{"compound": "α-quartz silica", "space_group": "P3221, No. 154", "system": "complex of fluorine incorporated on the oxygen sublattice and phosphorus incorporated on the silicon sublattice, charge -2, atom: F with 1 Si at 1.71 Å, part of the defect", "method": "HSE06 ΔSCF on r2SCAN geometries", "remark": "such values missed their lab check, which had only other elements", "F 1s core-level shift with respect to F_O in the +1 charge state [eV]": -7.77}
{"compound": "amorphous In-Zn oxide (In:Zn = 1:1)", "system": "O atom (bonded to 2 In and 2 Zn; 2.92 Å from the defect) at interstitial H (charge -1; as H on metal; nearest metals Zn at 1.7 Å, In at 1.8 Å, Zn at 2.7 Å, Zn at 2.8 Å and Zn at 2.8 Å)", "method": "HSE06 on r2SCAN geometries", "remark": "such values missed their lab check; a learned potential made the glass; usually not the lowest form at this charge", "nuclear quadrupole coupling constant C_Q of ¹⁷O [MHz]": -1.92}
{"compound": "the gas-phase dissociative ionization e⁻ + BMeBr → BMe + Br⁺ + 2 e⁻", "method": "CCSD(T)//ωB97X-D3(BJ)", "remark": "not checked against measurements", "thermodynamic threshold energy at 0 K [eV]": 14.82}
{"compound": "polar Pca2₁ Hf0.5Zr0.5O2 containing Gd on 6.25% of cation sites together with compensating O-site vacancies on 1.56% of O sites", "system": "-2% biaxial strain relative to the polar phase's (001) plane, lowest-energy orientation for this phase, one Hf15Zr15Gd2O63 SQS cell", "method": "r2SCAN+rVV10", "average volume per cation [Å3]": 33.85, "mean in-plane stress (tensile positive) [GPa]": -1.0}
{"compound": "H-terminated Si(111) (one H per surface Si atom)", "system": "ordered monolayer of the alkene C8H8 (Si-H* + R-CH=CH2 → Si-CH2CH2R*, R = phenyl)", "method": "BEEF-vdW on rev-vdW-DF2 geometries", "remark": "not checked against measurements; a small difference, which magnifies errors", "differential reaction energy per molecule from 3.13 to 3.91 molecules/nm² (negative = favorable) [eV]": -1.7, "differential reaction energy per molecule from 3.91 to 5.21 molecules/nm² (negative = favorable) [eV]": 0.8}
{"compound": "zinc telluride", "system": "interstitial ruthenium", "method": "HSE06 hybrid DFT", "remark": "a lower state may be missing; spin-orbit coupling matters here, and is left out; less sure for a partly filled d or f shell; a charge may not be stable; this method missed its lab check", "(2+/1+) thermodynamic transition level above the valence band edge [eV]": 0.26, "(2+/1+) thermodynamic transition level below the conduction band edge [eV]": 2.06, "(0/2−) thermodynamic transition level above the valence band edge [eV]": 2.27, "(0/2−) thermodynamic transition level below the conduction band edge [eV]": 0.05}
{"compound": "S⁻ production by DEA to gas-phase MoOS with MoO as the neutral fragment", "method": "r2SCAN-D4//ωB97X-D3(BJ)", "remark": "not checked against measurements", "thermodynamic threshold energy at 0 K [eV]": 2.79}
{"compound": "gaseous ethylene glycol", "system": "O atom (bonded to H and C; O-C 1.42 Å), one molecule in free space", "method": "HSE06 ΔSCF on r2SCAN+rVV10 geometries", "O 1s core ionization energy (vacuum-level reference, calibrated using one measured peak) [eV]": 538.63, "O 1s CLS relative to O coordinated to 2 H in an isolated H2O molecule [eV]": -1.27}
{"compound": "the second intermediate in the aqueous cleavage of the Si-Si bond of SiH2F-SiH3 (a cluster model of silicon) by F⁻", "system": "3 further explicit waters, etchant at 1 mol/L, associative path; at this point: with the bond broken and a new group on the center", "method": "ωB97M-V/SMD//B3LYP-D4", "q_IAO(central Si) [e]": 1.47, "leaving Si atom charge (IAO) [e]": -0.30}
{"compound": "hexagonal intermetallic BaPt", "space_group": "P63/mmc, No. 194", "system": "structure optimized with r2SCAN", "method": "r2SCAN meta-GGA", "Sharvin conductance per unit area through the (0001) plane [×10¹⁵ S/m²]": 0.143, "Sharvin conductance per unit area through the (10-10) plane [×10¹⁵ S/m²]": 0.143, "Sharvin conductance per unit area through the (11-20) plane [×10¹⁵ S/m²]": 0.143, "Sharvin conductance per unit area through the (10-11) plane [×10¹⁵ S/m²]": 0.155}
{"compound": "a single Ir adatom on Co(0001) under 1.5% of biaxial tension", "method": "transition-state theory on RPBE", "remark": "not checked against measurements; only a scale, as the barrier is under 3 kT", "hopping rate per path in the easiest direction at 400 °C [s⁻¹]": 1.4e+11}
{"compound": "gaseous FeH2(CO)", "system": "name: carbonyldihydridoiron", "method": "PBE0-D3(BJ)//ωB97X-D3(BJ)", "remark": "not checked against measurements; a ground state's spin is unsure", "VIE [eV]": 8.85, "adiabatic ionization energy (AIE) including structural rearrangement of the cation [eV]": 6.43, "AEA [eV]": 1.81}